First-principles data

Cr3N4 (P-3m1) | r2SCAN | net moment: 0.0 μB/atom
Ti₂CuGa₅ (P4/mmm) | r2SCAN | net moment: 0.0 μB/atom
Ti7N9 (P4/mmm) | r2SCAN | net moment: 0.0 μB/atom
Sc₃Zr₃Ni₂H (Cm) | r2SCAN (remark: the magnetic order is undecided) | net moment: 0.1 μB/atom
vasilite (Pd₁₆S₇) | PBEsol | net moment: 0.0 μB/atom
NiMo₂O₇ (P2₁) | r2SCAN+U | net moment: 0.0 μB/atom
Ti4Cd4InB6 (P3m1) | r2SCAN | net moment: 0.0 μB/atom
Mg4TaNbN6 (C2) | r2SCAN | net moment: 0.0 μB/atom
CaB2O4 (P21) | HSE06 | net moment: 0.0 μB/atom
Na12Li3CuMg4Mo12O48 (R-3) | r2SCAN | net moment: 0.0 μB/atom
zirconium monogermanide (ZrGe) (P2₁3) | r2SCAN | net moment: 0.0 μB/atom
SrCaTi₂O₆ (R3) | HSE06 | net moment: 0.0 μB/atom
Mg₂In₂O₅ (Pbam) | r2SCAN | net moment: 0.0 μB/atom
ScAl (P4mm) | r2SCAN (remark: the magnetic order is undecided) | net moment: 0.1 μB/atom
Li₂SnTeO₆ (R3) | r2SCAN+rVV10 | net moment: 0.0 μB/atom
ordered CdTe₀.₀₆₂₅S₀.₉₃₇₅ (Im3̄m) | r2SCAN+rVV10 | net moment: 0.0 μB/atom
Zn₄BeS₅ (I4̄m2) | r2SCAN+rVV10 | net moment: 0.0 μB/atom
TaNbS₃ (Cmc2₁) | r2SCAN | net moment: 0.0 μB/atom
WSe (P63/m) | r2SCAN | net moment: 0.0 μB/atom
GeSb₄S₇ (C2/m) | vdW-DF-cx | net moment: 0.0 μB/atom
SrOsSi₂ (Cmcm) | r2SCAN | net moment: 0.0 μB/atom
Li₃LuCl₆ (C2) | r2SCAN | net moment: 0.0 μB/atom
La7Pt20B8 (I4/mmm) | r2SCAN | net moment: 0.0 μB/atom
Ti₇O₁₃ (P1̄) | r2SCAN+U (remark: the magnetic order is undecided) | net moment: 0.1 μB/atom
Ca₃MgO₄ (I4̄3m) | r2SCAN | net moment: 0.0 μB/atom
gamma-CaP2O6 (Cc) | r2SCAN | net moment: 0.0 μB/atom
AgAuSe₂ (C2/m) | r2SCAN+rVV10 | net moment: 0.0 μB/atom
Ca3Hf5C5O3 (P4/nmm) | r2SCAN | net moment: 0.0 μB/atom
Cu3Si2 (R-3m) | r2SCAN | net moment: 0.0 μB/atom
Na₂GaRhSe₄ (P2/m) | HSE06 | net moment: 0.0 μB/atom
Hf₃C₂S (P6₃/mmc) | r2SCAN | net moment: 0.0 μB/atom
InTeS (P2₁/c) | r2SCAN+rVV10 | net moment: 0.0 μB/atom